Calculations on Cl on the O site (next to 1 Ga and 1 Ta) in barium gallium tantalum oxide Ba4GaTaO8 [Cmmm] (1/24 substitution) with DFT-r2SCAN yield a cell length a of 5.860 angstrom, a cell length b of 13.22 angstrom, a cell length c of 5.850 angstrom, a mean dopant-site bond length (CN = 2) of 2.441 angstrom and a ΔV_atom/V_atom of 3.204 %.

With DFT (LDA), we obtain for a neutral Si monovacancy in ZnMgSiO4 [Pmc21] (28 atoms per supercell) (remark: doubtful: the moment doesn't fit the electron count, so bands are partly filled on this k-mesh) a total magnetic moment per cell of 2.944 μB and a maximum atom-resolved spin moment of 0.531 μB.

With DFT-PBEsol, we obtain for a slab model of the (110) surface of intermetallic MoPtPd (around 11 Å in thickness, indices relative to the ordered structure's axes, outermost Pd exchanged for Au) an E_vac − EF of 5.31 eV.

Calculations on intermetallic Y6RhZn5(010) [Cmmm] (thickness t = 14.8 Å) with optPBE-vdW (remark: doubtful: it includes the strain energy of another functional's geometry) yield a γ_surf of 1.16 J m⁻².

Calculations on intermetallic CaPd4In2(100) [P42/mnm] (thickness t = 11.7 Å) with r2SCAN+rVV10 yield a calculated bandgap of 0.00 eV.

With r2SCAN+D3(BJ), we obtain for a 2D sheet of tantalum vanadium molybdenum oxide TaVMo2O11 [R3m] (2 layers thick) (remark: doubtful) a CBM depth below vacuum of 7.86 eV.

With DFT-HSE06, we obtain for the (110) surface of ZrPtIn [F-43m] (4.5 Å film) a DOS near EF (about ±0.2 eV) of 0.981 states/eV per atom.

Calculations on intermetallic CrRh2Ni5 [Pbam] with rVV10 yield a DOS near EF (about ±0.4 eV) of 1.510 states/eV per atom.

With HSE03, we obtain for Au on the Pt site (site 3 of 5) in intermetallic Pt7Cu5 [C2] (1/21 substitution) a DOS near EF (about ±0.4 eV) of 0.606 states/eV per atom.

Calculations on a slab model of the (110) surface of intermetallic Ta8Rh (thickness ~14 Å, Nb replacing the outermost Ta atoms) with DFT-HSE06 yield an E_vac − EF of 4.63 eV.

With DFT-r2SCAN, we obtain for neutral P on the W site in tungsten phosphide WP2 [C2/m] (36 atoms per supercell) (remark: doubtful: the average over energy may be far from the value at the Fermi level itself, and can even change the other way) a DOS near EF (about ±0.4 eV) of 0.275 states/eV per atom.

Calculations on the (110) surface of vanadium chromium manganese germanide VCrMnGe [F-43m] (thickness t = 8.1 Å) with DFT-PBEsol (remark: doubtful) yield a DOS near EF (about ±0.2 eV) of 0.772 states/eV per atom, a spin polarization ratio near the Fermi energy of -15.22 % and a maximum atom-resolved spin moment of 2.233 μB.